beta-Ga2Se3 (space group Cc), (010) surface, 12.0 Å film | LDA (remark: doubtful: it includes the strain energy of another functional's geometry) | E_surf 0.47 J/m2
MoNiAl4 (space group No. 139) | EAM (force field) | maximum zone-centre phonon frequency ω_max of the modelled cell 301.2 1/cm
SnGeN2 (space group No. 46), (0 1 0) slab, 7.7 Å thick | PBE (remark: doubtful: it includes the strain energy of another functional's geometry) | E_surf 0.98 J/m2
Ga2Al2P3Cl3, film with its surfaces parallel to the (100) planes, film thickness ~10 Å, plane indexed on the ordered lattice, N replacing the outermost P atoms | PBE | electron affinity χ 4.30 eV